Relaxed structures from a DFT study of these cases:
- HfCl4 adsorbed on a full inhibitor layer of aniline (bound by aniline + OH* → C6H6N* + H2O; 3.3 per nm²) on hydroxylated hexagonal La2O3(0001), with 10.0 OH per nm²
- the reaction [C6H6N]* + HfCl4 → Cl* + [C6H6N]HfCl3 at a full inhibitor layer of aniline (bound by aniline + OH* → C6H6N* + H2O; 3.3 per nm²) on hydroxylated hexagonal La2O3(0001), with 10.0 OH per nm²
- the reaction HfCl4 → HfCl3* + Cl* at a full inhibitor layer of aniline (bound by aniline + OH* → C6H6N* + H2O; 3.3 per nm²) on hydroxylated hexagonal La2O3(0001), with 10.0 OH per nm²
- the reaction O-H* + HfCl4 → O-HfCl3* + HCl at a full inhibitor layer of aniline (bound by aniline + OH* → C6H6N* + H2O; 3.3 per nm²) on hydroxylated hexagonal La2O3(0001), with 10.0 OH per nm²
- HfCl4 adsorbed on a full inhibitor layer of aniline (bound by aniline + OH* → C6H6N* + H2O; 3.3 per nm²), less one molecule per cell, on hydroxylated hexagonal La2O3(0001), with 10.0 OH per nm²
- the reaction HfCl4 → HfCl3* + Cl* at a full inhibitor layer of aniline (bound by aniline + OH* → C6H6N* + H2O; 3.3 per nm²), less one molecule per cell, on hydroxylated hexagonal La2O3(0001), with 10.0 OH per nm²
- the reaction [C6H6N]* + HfCl4 → Cl* + [C6H6N]HfCl3 at a full inhibitor layer of aniline (bound by aniline + OH* → C6H6N* + H2O; 3.3 per nm²), less one molecule per cell, on hydroxylated hexagonal La2O3(0001), with 10.0 OH per nm²
- the reaction O-H* + HfCl4 → O-HfCl3* + HCl at a full inhibitor layer of aniline (bound by aniline + OH* → C6H6N* + H2O; 3.3 per nm²), less one molecule per cell, on hydroxylated hexagonal La2O3(0001), with 10.0 OH per nm²

They can include metastable forms and reference structures, such as a clean host or a free molecule. Learned potentials proposed many of the starting structures, and made any amorphous part.

A slab (C24Cl4H32HfLa36N4O56), relaxed in r2SCAN+rVV10 with the first 45 atoms held:
157
Lattice="11.7859 0 0 -5.893 10.2069 0 0 0 32.5" pbc="T T F"
O 1.963 1.134 6
O 5.891 1.134 6
O 9.82 1.134 6
O -0.001 4.536 6
O 3.927 4.536 6
O 7.856 4.536 6
O -1.966 7.938 6
O 1.963 7.938 6
O 5.891 7.938 6
La -0.001 2.267 6.603
La 3.928 2.267 6.603
La 7.856 2.267 6.603
La -1.965 5.67 6.603
La 1.963 5.67 6.603
La 5.892 5.67 6.603
La -3.93 9.072 6.603
La -0.001 9.072 6.603
La 3.928 9.072 6.603
O 3.926 0 8.106
O 7.855 0 8.106
O 11.784 0 8.106
O 1.962 3.402 8.106
O 5.891 3.402 8.106
O 9.82 3.402 8.106
O -0.002 6.805 8.106
O 3.926 6.805 8.106
O 7.855 6.805 8.106
La 1.96 1.131 9.585
La 5.888 1.131 9.585
La 9.817 1.131 9.585
La -0.005 4.533 9.585
La 3.924 4.533 9.585
La 7.853 4.533 9.585
La -1.969 7.936 9.585
La 1.96 7.936 9.585
La 5.888 7.936 9.585
O -0.004 2.265 10.241
O 3.924 2.265 10.241
O 7.853 2.265 10.241
O -1.968 5.668 10.241
O 1.96 5.668 10.241
O 5.889 5.668 10.241
O -3.933 9.07 10.241
O -0.004 9.07 10.241
O 3.924 9.07 10.241
O 5.892 1.041 12.025
O 1.895 1.175 12.028
O 9.884 1.189 12.045
O 5.891 7.912 11.954
O 3.986 4.571 12.076
O 7.804 4.576 12.07
O -1.921 7.883 12.146
O 1.897 7.896 12.128
O -0.012 4.564 12.305
La 3.916 2.224 12.68
La 7.859 2.234 12.683
La 5.89 5.754 12.701
La -3.977 9.106 12.713
La -0.011 9.074 12.689
La 3.956 9.108 12.697
La 0.015 2.238 12.813
La -2.065 5.624 12.809
La 2.056 5.641 12.772
O 5.837 9.847 14.134
O 5.889 2.825 14.174
O 3.991 7.175 14.228
O 2.577 3.237 14.346
O -3.993 7.293 14.34
O 3.625 0.178 14.358
O 8.115 0.169 14.386
O 9.194 3.273 14.361
H 5.94 3.683 14.659
O -0.012 8.66 15.117
O 5.96 5.256 15.226
O -1.746 5.837 15.231
O 1.693 5.859 15.15
O 0.068 2.329 15.327
La 5.833 7.858 15.581
La 5.908 0.818 15.755
La 2.133 1.341 15.822
La 9.764 1.386 15.758
La 3.769 4.683 15.835
La 2.125 8.042 15.843
La -2.146 8.063 15.861
La 8.083 4.632 16.003
La 0.015 4.621 16.171
O 4.272 2.444 16.614
O 7.569 2.307 16.669
O -4.289 9.231 16.702
O 4.217 9.369 16.679
O 3.811 6.688 17.234
O -1.824 3.433 17.28
O -1.634 9.962 17.322
H 7.554 2.252 17.635
H 4.286 2.384 17.58
H 4.075 9.064 17.582
N 1.902 3.759 17.722
H 0.24 7.719 17.699
H -4.146 9.333 17.65
N 1.305 9.766 17.72
N 0 6.731 17.754
H 0.318 9.516 17.838
H 0.08 1.85 17.939
N -3.178 6.549 17.885
H -2.174 6.363 18.033
H 4.055 0.034 18.221
H 9.63 3.328 18.183
H 2.412 4.528 18.167
H 3.685 6.592 18.185
H 6.024 7.086 18.343
H 9.665 0.429 18.542
C 0.95 1.698 18.573
C 1.94 2.707 18.605
Cl 5.984 4.33 18.567
C 0.438 6.307 19.009
C 1.698 10.165 18.988
H -0.919 4.645 19.082
C -3.711 6.892 19.056
C 6.677 7.183 19.202
C 8.914 0.326 19.317
H 1.926 7.836 19.323
C 1.016 0.593 19.417
H -5.674 10.064 19.378
C 2.978 2.543 19.552
H 3.728 3.321 19.636
C -0.128 5.166 19.605
C 1.462 6.95 19.738
H -0.25 9.877 19.861
C 0.78 10.158 20.067
Cl 8.647 3.602 20.194
C 2.062 0.442 20.317
H -1.926 6.597 20.262
C -2.971 6.891 20.289
C 3.036 1.443 20.385
C 6.104 7.532 20.42
H 5.038 7.731 20.467
C 9.301 0.563 20.634
H 10.33 0.846 20.834
C 0.276 4.707 20.851
Hf 6.909 5.101 20.854
C 1.843 6.505 20.995
H -3.791 9.797 20.981
H 3.845 1.372 21.105
H -0.203 3.827 21.267
C 7.06 0.208 21.368
H 2.607 7.051 21.539
C -3.552 7.235 21.502
Cl 4.688 4.755 21.566
C 1.26 5.377 21.567
C 6.862 7.533 21.6
C 8.389 0.494 21.675
H 6.32 0.169 22.16
H -2.948 7.2 22.399
H 1.571 5.029 22.543
H 6.406 7.752 22.555
H 8.692 0.699 22.694
Cl 7.602 4.627 23.082

A slab (C24Cl4H32HfLa36N4O56), relaxed in r2SCAN+rVV10 with the first 45 atoms held:
157
Lattice="11.7859 0 0 -5.893 10.2069 0 0 0 32.5" pbc="T T F"
O 1.963 1.134 6
O 5.891 1.134 6
O 9.82 1.134 6
O -0.001 4.536 6
O 3.927 4.536 6
O 7.856 4.536 6
O -1.966 7.938 6
O 1.963 7.938 6
O 5.891 7.938 6
La -0.001 2.267 6.603
La 3.928 2.267 6.603
La 7.856 2.267 6.603
La -1.965 5.67 6.603
La 1.963 5.67 6.603
La 5.892 5.67 6.603
La -3.93 9.072 6.603
La -0.001 9.072 6.603
La 3.928 9.072 6.603
O 3.926 0 8.106
O 7.855 0 8.106
O 11.784 0 8.106
O 1.962 3.402 8.106
O 5.891 3.402 8.106
O 9.82 3.402 8.106
O -0.002 6.805 8.106
O 3.926 6.805 8.106
O 7.855 6.805 8.106
La 1.96 1.131 9.585
La 5.888 1.131 9.585
La 9.817 1.131 9.585
La -0.005 4.533 9.585
La 3.924 4.533 9.585
La 7.853 4.533 9.585
La -1.969 7.936 9.585
La 1.96 7.936 9.585
La 5.888 7.936 9.585
O -0.004 2.265 10.241
O 3.924 2.265 10.241
O 7.853 2.265 10.241
O -1.968 5.668 10.241
O 1.96 5.668 10.241
O 5.889 5.668 10.241
O -3.933 9.07 10.241
O -0.004 9.07 10.241
O 3.924 9.07 10.241
O 5.897 7.908 11.935
O 5.882 1.046 12.027
O 1.89 1.171 12.036
O 9.883 1.166 12.015
O 3.973 4.572 12.084
O 7.791 4.556 12.107
O -1.915 7.907 12.126
O 1.902 7.917 12.149
O 0.013 4.555 12.26
La 3.893 2.23 12.685
La 7.879 2.209 12.686
La -2.038 5.636 12.717
La 5.882 5.764 12.714
La -3.992 9.099 12.729
La -0.018 9.088 12.698
La 4.004 9.108 12.705
La -0.015 2.233 12.839
La 2.043 5.654 12.75
O 5.9 9.828 14.125
O 5.876 2.811 14.176
O 9.408 3.216 14.237
O 4.026 7.193 14.234
O 2.472 3.276 14.331
O -4.038 7.174 14.291
O 3.634 0.203 14.386
O 8.162 0.184 14.432
H 5.863 3.643 14.706
O -1.66 5.9 15.064
O 1.652 5.965 15.152
O -0.005 8.728 15.152
O 5.863 5.234 15.269
O 0.059 2.261 15.409
La 8.108 4.695 15.706
La 5.875 7.774 15.687
La 5.843 0.848 15.823
La 3.658 4.726 15.803
La 2.196 8.159 15.76
La 2.108 1.302 15.851
La 9.739 1.419 15.861
La -2.124 8.039 15.875
La -0.009 4.59 16.032
O 7.49 2.467 16.542
O 4.213 2.527 16.68
O -4.278 9.248 16.702
O 4.287 9.388 16.709
O -1.882 3.601 17.184
O 3.713 6.706 17.204
O -1.662 10.003 17.326
H 7.515 2.498 17.509
H 0.267 7.435 17.538
H 4.147 2.374 17.634
N -3.565 6.384 17.552
H 4.036 9.093 17.593
H -4.164 9.207 17.661
N 1.792 3.906 17.775
H -2.587 6.515 17.837
N -0.446 6.742 17.761
N 1.434 9.708 17.785
H 0.465 9.419 17.949
H 0.079 1.903 17.987
H 5.841 5.282 17.951
H 9.663 3.556 18.115
H 3.978 6.803 18.125
H 2.292 4.699 18.186
H -1.904 10.019 18.258
C 0.955 1.789 18.62
H 9.735 0.426 18.668
C 7.568 0.529 18.68
C 1.891 2.853 18.653
C 7.47 6.465 18.712
C 6.213 5.839 18.808
C 8.87 0.992 18.99
C -0.119 6.262 19.005
H 5.494 0.911 19.139
H 1.874 7.092 19.066
C 6.51 1.257 19.286
H -1.993 5.244 19.327
C 1.08 0.677 19.449
H -5.568 10.102 19.414
C 2.946 2.72 19.592
C 1.139 6.512 19.615
H 3.672 3.525 19.668
C -1.012 5.447 19.738
C 9.085 2.113 19.785
H -2.873 7.615 19.822
C -3.842 7.126 19.865
C 6.733 2.396 20.042
H 10.108 2.395 20.016
H 4.532 5.351 20.046
C 5.498 5.844 20
C 2.14 0.565 20.339
C 8.024 2.859 20.285
C 3.062 1.61 20.412
H 5.888 2.93 20.463
Cl 3.481 8.552 20.743
H 8.184 3.747 20.884
C 1.467 5.961 20.856
C -0.691 4.945 20.987
H -3.661 9.908 20.984
H 3.884 1.549 21.118
C 6.007 6.453 21.14
C 7.239 7.096 21.058
H 2.484 6.063 21.232
Cl -0.784 8.701 21.224
H -1.423 4.352 21.524
C 0.547 5.192 21.57
H -4.128 7.579 21.934
Hf 1.447 8.451 21.937
H 5.449 6.444 22.067
H 0.802 4.788 22.54
Cl 7.515 0.387 22.806
Cl 1.765 7.313 23.934

A slab (C24Cl4H32HfLa36N4O56), relaxed in r2SCAN+rVV10 with the first 45 atoms held:
157
Lattice="11.7859 0 0 -5.893 10.2069 0 0 0 32.5" pbc="T T F"
O 1.963 1.134 6
O 5.891 1.134 6
O 9.82 1.134 6
O -0.001 4.536 6
O 3.927 4.536 6
O 7.856 4.536 6
O -1.966 7.938 6
O 1.963 7.938 6
O 5.891 7.938 6
La -0.001 2.267 6.603
La 3.928 2.267 6.603
La 7.856 2.267 6.603
La -1.965 5.67 6.603
La 1.963 5.67 6.603
La 5.892 5.67 6.603
La -3.93 9.072 6.603
La -0.001 9.072 6.603
La 3.928 9.072 6.603
O 3.926 0 8.106
O 7.855 0 8.106
O 11.784 0 8.106
O 1.962 3.402 8.106
O 5.891 3.402 8.106
O 9.82 3.402 8.106
O -0.002 6.805 8.106
O 3.926 6.805 8.106
O 7.855 6.805 8.106
La 1.96 1.131 9.585
La 5.888 1.131 9.585
La 9.817 1.131 9.585
La -0.005 4.533 9.585
La 3.924 4.533 9.585
La 7.853 4.533 9.585
La -1.969 7.936 9.585
La 1.96 7.936 9.585
La 5.888 7.936 9.585
O -0.004 2.265 10.241
O 3.924 2.265 10.241
O 7.853 2.265 10.241
O -1.968 5.668 10.241
O 1.96 5.668 10.241
O 5.889 5.668 10.241
O -3.933 9.07 10.241
O -0.004 9.07 10.241
O 3.924 9.07 10.241
O 5.894 1.04 12.026
O 1.896 1.178 12.027
O 9.883 1.188 12.044
O 5.89 7.912 11.952
O 3.989 4.571 12.075
O 7.806 4.576 12.07
O -1.924 7.885 12.147
O 1.894 7.894 12.126
O -0.013 4.564 12.308
La 3.918 2.224 12.682
La 7.862 2.234 12.684
La 5.891 5.755 12.701
La -3.98 9.11 12.712
La -0.012 9.073 12.691
La 3.952 9.105 12.695
La 0.015 2.238 12.811
La -2.066 5.625 12.812
La 2.057 5.641 12.768
O 5.815 9.845 14.133
O 5.896 2.828 14.174
O 3.992 7.163 14.226
O 2.586 3.244 14.348
O -3.995 7.309 14.337
O 3.625 0.183 14.357
O 8.114 0.16 14.386
O 9.206 3.267 14.361
H 5.946 3.685 14.662
O 1.689 5.864 15.143
O -0.02 8.654 15.119
O 5.972 5.258 15.229
O -1.755 5.839 15.235
O 0.082 2.321 15.323
La 5.829 7.859 15.581
La 9.783 1.375 15.748
La 5.913 0.816 15.755
La 2.153 1.352 15.84
La 3.773 4.694 15.824
La 2.12 8.04 15.844
La -2.16 8.068 15.854
La 8.088 4.617 16.019
La 0.016 4.614 16.156
O 4.297 2.462 16.613
O 7.587 2.286 16.674
O -4.304 9.237 16.7
O 4.206 9.364 16.687
O 3.807 6.685 17.237
O -1.81 3.424 17.28
O -1.668 9.983 17.307
H 7.577 2.226 17.64
H 4.314 2.408 17.579
H 4.073 9.049 17.588
H -4.154 9.34 17.648
N 1.897 3.74 17.706
H 0.261 7.68 17.712
N 1.267 9.748 17.719
N 0.024 6.692 17.776
H 0.282 9.49 17.831
N -3.159 6.543 17.881
H 0.079 1.834 17.951
H -2.153 6.355 18.023
H 2.407 4.515 18.141
H 4.051 0.048 18.214
H 9.65 3.32 18.185
H 3.671 6.589 18.188
H 6.048 7.085 18.345
H 9.619 0.413 18.544
C 0.95 1.689 18.585
C 1.939 2.699 18.603
Cl 6.007 4.326 18.569
C 0.467 6.28 19.033
C 1.655 10.146 18.989
H -0.874 4.606 19.116
C -3.686 6.889 19.055
C 6.702 7.182 19.202
C 8.87 0.31 19.32
H 1.943 7.824 19.338
C 1.018 0.595 19.443
H -5.672 10.066 19.415
C 2.98 2.549 19.549
H 3.729 3.329 19.623
C -0.091 5.141 19.638
C 1.484 6.938 19.759
H -0.294 9.85 19.86
C 0.735 10.136 20.066
Cl 8.672 3.598 20.191
C 2.066 0.457 20.343
H -1.896 6.597 20.255
C -2.941 6.892 20.284
C 3.04 1.459 20.396
C 6.132 7.535 20.421
H 5.066 7.733 20.47
C 9.255 0.546 20.637
H 10.282 0.831 20.84
C 0.311 4.698 20.891
Hf 6.94 5.103 20.855
C 1.864 6.509 21.023
H -3.785 9.822 21.018
H 3.85 1.397 21.115
H -0.162 3.818 21.313
C 7.013 0.187 21.368
C -3.52 7.237 21.498
Cl 4.718 4.756 21.565
C 1.286 5.384 21.605
H 2.623 7.066 21.562
C 6.894 7.536 21.599
C 8.34 0.476 21.677
H 6.272 0.145 22.159
H -2.915 7.199 22.394
H 1.596 5.048 22.586
H 6.44 7.754 22.556
H 8.642 0.681 22.696
Cl 7.635 4.633 23.082

A slab (C24H32La36N4O56), relaxed in r2SCAN+rVV10 with the first 45 atoms held:
152
Lattice="11.7859 0 0 -5.893 10.2069 0 0 0 30" pbc="T T F"
O 1.963 1.134 6
O 5.891 1.134 6
O 9.82 1.134 6
O -0.001 4.536 6
O 3.927 4.536 6
O 7.856 4.536 6
O -1.966 7.938 6
O 1.963 7.938 6
O 5.891 7.938 6
La -0.001 2.267 6.603
La 3.928 2.267 6.603
La 7.856 2.267 6.603
La -1.965 5.67 6.603
La 1.963 5.67 6.603
La 5.892 5.67 6.603
La -3.93 9.072 6.603
La -0.001 9.072 6.603
La 3.928 9.072 6.603
O 3.926 0 8.106
O 7.855 0 8.106
O 11.784 0 8.106
O 1.962 3.402 8.106
O 5.891 3.402 8.106
O 9.82 3.402 8.106
O -0.002 6.805 8.106
O 3.926 6.805 8.106
O 7.855 6.805 8.106
La 1.96 1.131 9.585
La 5.888 1.131 9.585
La 9.817 1.131 9.585
La -0.005 4.533 9.585
La 3.924 4.533 9.585
La 7.853 4.533 9.585
La -1.969 7.936 9.585
La 1.96 7.936 9.585
La 5.888 7.936 9.585
O -0.004 2.265 10.241
O 3.924 2.265 10.241
O 7.853 2.265 10.241
O -1.968 5.668 10.241
O 1.96 5.668 10.241
O 5.889 5.668 10.241
O -3.933 9.07 10.241
O -0.004 9.07 10.241
O 3.924 9.07 10.241
O 5.876 1.05 12.031
O 1.882 1.156 12.021
O 9.895 1.176 12.037
O 5.895 7.913 11.96
O 3.961 4.582 12.094
O 7.792 4.574 12.084
O -1.896 7.877 12.118
O 1.928 7.926 12.141
O -0.005 4.547 12.226
La 3.879 2.228 12.661
La 7.868 2.22 12.686
La 2.019 5.648 12.745
La 5.881 5.751 12.715
La -3.951 9.073 12.715
La -0.008 9.083 12.682
La 4.003 9.119 12.712
La 0.005 2.249 12.838
La -2.042 5.623 12.755
O 5.823 2.891 14.139
O 4.023 7.231 14.237
O 6.066 9.889 14.17
O 3.657 0.163 14.335
O 2.397 3.195 14.274
O 9.271 3.245 14.297
O -3.993 7.133 14.321
O 8.104 0.235 14.393
H 5.882 3.698 14.704
O -1.605 5.866 15.131
O 1.658 5.881 15.121
O 0.02 8.709 15.107
O 5.861 5.263 15.324
O -0.037 2.323 15.484
La 5.816 0.853 15.691
La 1.945 1.192 15.685
La 5.88 7.777 15.671
La 3.647 4.637 15.771
La 8.104 4.743 15.786
La 2.167 8.087 15.778
La 9.615 1.461 15.912
La -2.051 8.009 15.928
La 0.007 4.636 16.237
O 4.057 2.359 16.575
O 7.343 2.528 16.575
O 4.316 9.395 16.57
O -4.171 9.185 16.758
O 3.739 6.678 17.138
O -1.963 3.577 17.272
O -1.31 9.863 17.404
H 4.034 2.271 17.538
H 7.333 2.494 17.545
H 4.03 9.137 17.453
H 0.139 7.872 17.639
N -3.308 6.364 17.71
N -0.121 6.89 17.717
H -4.119 9.105 17.718
N 1.703 9.859 17.744
N 2.005 4.121 17.82
H 0.694 9.725 17.879
H 0.505 1.943 18.041
H 5.856 6.191 17.993
H -2.322 6.319 17.984
H 3.677 6.782 18.093
H 9.516 3.483 18.182
H 2.378 4.977 18.234
H -1.774 10.094 18.215
C 1.411 1.922 18.648
C 7.964 0.567 18.704
C 2.218 3.086 18.69
H 10.107 0.153 18.751
C 6.355 6.704 18.812
C 7.764 6.789 18.805
C 0.264 6.498 18.995
C 9.31 0.807 19.086
H 5.948 1.218 19.134
H -1.127 4.854 19.099
C 6.999 1.402 19.341
H 1.714 8.062 19.318
H -4.88 10.166 19.436
C 1.676 0.821 19.459
C 3.278 3.082 19.63
C -0.313 5.363 19.602
H 3.891 3.976 19.721
C 1.272 7.162 19.734
H 4.521 7.053 19.884
C 5.603 7.152 19.893
C 9.655 1.843 19.951
C -3.412 7.329 19.962
H -2.328 7.385 20.002
H -1.084 1.977 20.203
C 7.356 2.443 20.179
C 2.755 0.826 20.336
C 3.536 1.98 20.426
C 8.697 2.699 20.478
H 6.581 3.072 20.604
C 0.126 4.892 20.832
C 1.692 6.69 20.97
C -4.172 7.745 21.043
C 6.221 7.682 21.02
H -2.933 10.174 20.959
H 4.359 2.013 21.132
H 8.973 3.52 21.128
H -0.335 4.006 21.256
C 1.138 5.541 21.529
H 2.462 7.234 21.508
H 5.635 8.019 21.865
H -3.669 8.126 21.926
H 1.477 5.171 22.488

A slab (C24H32La36N4O56), relaxed in r2SCAN+rVV10 with the first 45 atoms held:
152
Lattice="11.7859 0 0 -5.893 10.2069 0 0 0 30" pbc="T T F"
O 1.963 1.134 6
O 5.891 1.134 6
O 9.82 1.134 6
O -0.001 4.536 6
O 3.927 4.536 6
O 7.856 4.536 6
O -1.966 7.938 6
O 1.963 7.938 6
O 5.891 7.938 6
La -0.001 2.267 6.603
La 3.928 2.267 6.603
La 7.856 2.267 6.603
La -1.965 5.67 6.603
La 1.963 5.67 6.603
La 5.892 5.67 6.603
La -3.93 9.072 6.603
La -0.001 9.072 6.603
La 3.928 9.072 6.603
O 3.926 0 8.106
O 7.855 0 8.106
O 11.784 0 8.106
O 1.962 3.402 8.106
O 5.891 3.402 8.106
O 9.82 3.402 8.106
O -0.002 6.805 8.106
O 3.926 6.805 8.106
O 7.855 6.805 8.106
La 1.96 1.131 9.585
La 5.888 1.131 9.585
La 9.817 1.131 9.585
La -0.005 4.533 9.585
La 3.924 4.533 9.585
La 7.853 4.533 9.585
La -1.969 7.936 9.585
La 1.96 7.936 9.585
La 5.888 7.936 9.585
O -0.004 2.265 10.241
O 3.924 2.265 10.241
O 7.853 2.265 10.241
O -1.968 5.668 10.241
O 1.96 5.668 10.241
O 5.889 5.668 10.241
O -3.933 9.07 10.241
O -0.004 9.07 10.241
O 3.924 9.07 10.241
O 5.898 1.035 12.008
O 1.914 1.179 12.001
O 9.864 1.19 12.018
O 5.88 7.927 11.955
O 3.977 4.574 12.101
O 7.788 4.558 12.091
O 1.912 7.906 12.136
O -1.914 7.879 12.168
O 0.004 4.56 12.253
La 3.919 2.215 12.659
La 7.865 2.218 12.693
La -2.04 5.601 12.743
La 2.031 5.648 12.741
La 5.89 5.778 12.716
La -4.007 9.118 12.712
La -0.005 9.077 12.69
La 3.993 9.136 12.736
La 0.005 2.199 12.835
O 5.922 10.099 14.002
O 5.855 2.737 14.19
O 3.618 0.113 14.334
O 2.49 3.205 14.304
O 9.301 3.252 14.315
O -4.066 7.209 14.324
O 4.019 7.215 14.289
O 8.18 0.147 14.444
H 5.901 3.594 14.678
O -1.704 5.891 15.134
O 0.012 8.669 15.124
O 5.893 5.173 15.199
O 1.677 5.899 15.151
O 0.046 2.376 15.527
La -2.162 8.084 15.727
La 5.896 0.794 15.842
La 2.077 1.31 15.752
La 3.682 4.662 15.758
La 8.101 4.702 15.846
La 5.856 7.682 15.791
La 2.183 8.073 15.838
La 9.757 1.433 15.852
La -0.016 4.688 16.201
O 7.54 2.399 16.537
O -4.295 9.271 16.624
O 4.278 9.371 16.65
O 4.214 2.455 16.662
O 3.882 6.601 17.205
O -1.659 9.89 17.299
O -1.924 3.671 17.373
H 7.479 2.452 17.499
H -0.287 7.823 17.518
H 4.103 2.357 17.619
H 5.912 4.479 17.587
H 4.2 9.33 17.613
H -4.08 9.38 17.557
N 7.505 6.601 17.663
N -0.214 6.832 17.739
N 1.932 4.018 17.814
N 1.359 9.914 17.774
H 0.429 1.837 18.02
H 0.659 9.212 18.013
H 3.938 6.823 18.141
H -3.725 7.356 18.062
H 2.386 4.853 18.191
H -1.826 10.147 18.212
H -2.103 3.833 18.308
C 6.552 4.519 18.463
H 8.867 1.708 18.582
C 1.326 1.819 18.639
C 2.132 2.985 18.689
C 7.388 5.64 18.653
C 2.31 9.86 18.775
C 9.041 0.754 19.066
C -0.384 6.733 19.11
H 5.895 2.605 19.18
H 0.03 4.612 19.198
C 1.592 0.71 19.438
C 6.523 3.468 19.379
H 1.91 7.82 19.36
H -4.974 10.065 19.395
C 2.548 8.683 19.529
H -0.815 8.818 19.476
C 3.173 2.975 19.653
H 3.786 3.865 19.76
C -0.229 5.494 19.772
C 8.122 5.68 19.862
C -0.695 7.841 19.934
C 10.034 0.683 20.035
H -3.016 6.529 20.056
H 10.635 1.564 20.235
C 2.663 0.702 20.324
C 3.434 1.862 20.435
C 7.275 3.516 20.541
C 3.546 8.62 20.49
C 8.054 4.65 20.781
C 4.362 9.719 20.751
H -3.027 10.042 20.94
H 4.253 1.901 21.146
C -0.355 5.382 21.147
H 3.679 7.7 21.051
H 7.261 2.693 21.245
C -0.824 7.718 21.309
H 5.136 9.67 21.507
H -0.213 4.41 21.608
H 8.642 4.725 21.688
C -0.658 6.488 21.937
H -1.045 8.601 21.9
H -0.749 6.396 23.012

A slab (C24Cl4H32HfLa36N4O56), relaxed in r2SCAN+rVV10 with the first 45 atoms held:
157
Lattice="11.7859 0 0 -5.893 10.2069 0 0 0 32.5" pbc="T T F"
O 1.963 1.134 6
O 5.891 1.134 6
O 9.82 1.134 6
O -0.001 4.536 6
O 3.927 4.536 6
O 7.856 4.536 6
O -1.966 7.938 6
O 1.963 7.938 6
O 5.891 7.938 6
La -0.001 2.267 6.603
La 3.928 2.267 6.603
La 7.856 2.267 6.603
La -1.965 5.67 6.603
La 1.963 5.67 6.603
La 5.892 5.67 6.603
La -3.93 9.072 6.603
La -0.001 9.072 6.603
La 3.928 9.072 6.603
O 3.926 0 8.106
O 7.855 0 8.106
O 11.784 0 8.106
O 1.962 3.402 8.106
O 5.891 3.402 8.106
O 9.82 3.402 8.106
O -0.002 6.805 8.106
O 3.926 6.805 8.106
O 7.855 6.805 8.106
La 1.96 1.131 9.585
La 5.888 1.131 9.585
La 9.817 1.131 9.585
La -0.005 4.533 9.585
La 3.924 4.533 9.585
La 7.853 4.533 9.585
La -1.969 7.936 9.585
La 1.96 7.936 9.585
La 5.888 7.936 9.585
O -0.004 2.265 10.241
O 3.924 2.265 10.241
O 7.853 2.265 10.241
O -1.968 5.668 10.241
O 1.96 5.668 10.241
O 5.889 5.668 10.241
O -3.933 9.07 10.241
O -0.004 9.07 10.241
O 3.924 9.07 10.241
O 5.895 7.927 11.944
O 5.881 1.033 12.02
O 1.928 1.182 12.037
O 9.856 1.175 12
O 3.983 4.576 12.068
O 7.779 4.564 12.094
O -1.927 7.894 12.155
O 1.902 7.895 12.17
O 0.015 4.566 12.27
La 3.925 2.246 12.679
La 7.859 2.214 12.659
La -2.047 5.612 12.72
La 5.876 5.785 12.734
La -4.008 9.109 12.74
La -0.015 9.069 12.694
La 4 9.117 12.709
La -0.014 2.202 12.804
La 2.059 5.627 12.79
O 5.876 10.05 14.005
O 5.929 2.78 14.208
O 9.323 3.22 14.253
O -4.101 7.19 14.31
O 4.063 7.226 14.262
O 3.688 0.207 14.412
O 8.091 0.184 14.415
O 2.596 3.288 14.371
H 5.829 3.642 14.689
O -1.763 5.848 15.091
O 1.667 5.923 15.196
O -0.044 8.678 15.163
O 0.072 2.39 15.348
O 5.829 5.173 15.265
La 5.888 0.812 15.738
La 2.09 1.344 15.757
La 9.785 1.417 15.764
La 8.058 4.603 15.771
La 5.856 7.69 15.792
La 2.197 8.132 15.782
La -2.138 7.971 15.859
La 3.655 4.687 15.985
La -0.049 4.655 16.127
O 7.529 2.33 16.613
O -4.265 9.261 16.574
O 4.201 2.434 16.709
O 4.3 9.439 16.652
O 3.749 6.763 17.228
O -1.919 3.51 17.252
H 0.245 1.8 17.547
H 0.158 7.479 17.527
H -4.108 9.389 17.52
H 4.111 2.175 17.637
H 7.695 2.249 17.568
N 7.728 6.412 17.566
H 4.113 9.355 17.598
N -0.578 6.785 17.67
N 1.395 9.556 17.748
H 6.295 4.118 17.825
N 1.741 3.978 17.877
H 0.386 9.539 17.926
H -3.473 7.131 17.992
Cl -1.787 9.991 18.01
H -1.946 3.508 18.216
H 3.921 6.74 18.178
H 2.085 4.794 18.392
C 0.844 1.789 18.454
C 6.048 4.914 18.523
C 6.761 6.137 18.519
C 7.847 0.008 18.842
C 1.568 2.958 18.792
H 6.359 1.569 18.984
C -0.475 6.433 19.005
H -5.733 10.051 19.005
H -2.381 5.434 19.096
H 3.461 8.723 19.226
C 0.743 0.704 19.318
H 1.444 7.366 19.322
C 7.311 1.208 19.368
H 4.56 3.694 19.462
C 5.057 4.659 19.461
C 6.431 7.065 19.532
C 3.097 9.712 19.497
H 7.006 7.986 19.598
C -1.483 5.683 19.651
C 0.652 6.784 19.788
C 2.08 2.995 20.109
C 7.933 1.901 20.398
C 4.72 5.607 20.423
H 2.551 3.907 20.454
C 5.431 6.806 20.457
H -0.338 8.553 20.48
C 9.587 0.183 20.553
C 1.325 0.74 20.574
H 7.492 2.827 20.752
C 9.089 1.403 20.991
C 1.957 1.919 20.97
C -1.36 5.308 20.98
O -0.579 9.334 21.005
H 4.555 9.957 21.046
C 0.763 6.398 21.119
H 3.961 5.4 21.167
H 5.216 7.537 21.229
H -4.633 10.105 21.253
H -2.163 4.745 21.443
C -0.24 5.656 21.732
H 1.639 6.702 21.685
H 9.574 1.936 21.799
H 2.358 2.002 21.973
Cl 5.193 2.27 22.473
Hf -0.686 10.144 22.677
H -0.155 5.362 22.77
Cl -2.676 9.469 23.681
Cl 1.121 9.441 23.954
